Computed values

compound, system, functional, remark, average number of bonds to the surface [per molecule], average distance from the adsorbate's C to the surface W atoms it is bonded to [Å]
bare W(110) surface, "ordered monolayer of the carboxylic acid C12H24O3 (R-COOH → RCOO* + ½ H2, R = 11-hydroxyundecyl), 1-molecule cell, 4.72 molecules/nm²", rev-vdW-DF2, "a carboxylate has bent over, and binds through its carbon too", 6, 2.47